First-principles data

With EV93, we obtain for the (010) surface of CdZn4Se4Te (Imm2) (4.1 Å film) a conduction band minimum below the vacuum level of 2.97 eV.
Experimentally, HfO2 (phase not stated) has an electron affinity of 2.7 eV. Calculations on a (010)-oriented cotunnite hafnium oxide surface (6.6 Å film) with HSE06 yield a conduction band minimum below the vacuum level of 2.41 eV.
With HSEsol, we obtain for a (11-20) film of Sr2AsI (about 9 Å thick (on the ordered crystal's own axes), with Sb for the outermost As) a conduction band minimum below the vacuum level of 2.47 eV.
Calculations on the (010) surface of FeAsSe (P21/c) (8.7 Å film) with HISS yield a conduction band minimum below the vacuum level of 4.53 eV.
With HISS, we obtain for a (100)-oriented ordered In0.8Ga0.2As surface (#82) (19.0 Å film) a conduction band minimum below the vacuum level of 3.65 eV.
Calculations on the (100) surface of Al5P3As2 (C2) (17.6 Å film) with LDA yield a conduction band minimum below the vacuum level of 4.83 eV.
Calculations on a (010)-oriented TlNi3O6 surface (#12) (12.7 Å film) with r²SCAN (remark: doubtful) yield a conduction band minimum below the vacuum level of 5.40 eV.
With PBEsol, we obtain for a neutral F vacancy (VF) (site 1 of 6) in a sheet of CaSb2F12 (30-atom cell) (remark: doubtful) a conduction band minimum below the vacuum level of 7.11 eV.
Calculations on the (001) surface of Cs4RuO4 (I4/m) (5.9 Å film) with BEEF-vdW (remark: not the ground state; doubtful: the result may have an error that comes from the set-up or the analysis) yield a conduction band minimum below the vacuum level of 1.77 eV.
With HSE06, we obtain for the (100) surface of MgTiO3 (P-1) (10.0 Å film) a conduction band minimum below the vacuum level of 1.33 eV.
Calculations on the (100) surface of CdHg2SSe2 (Cmc21) (12.8 Å film) with HISS yield a conduction band minimum below the vacuum level of 4.61 eV.
With rev-vdW-DF2, we obtain for the (010) surface of SnSi6C (Cm) (5.5 Å film) a conduction band minimum below the vacuum level of 4.93 eV.